DFT results

[r2SCAN+U] Sr2CoZr2O7 in Cmcm: formation energy = -3.15 eV per atom
[r2SCAN+rVV10] BiRhCl6 in R-3: formation energy = -1.01 eV per atom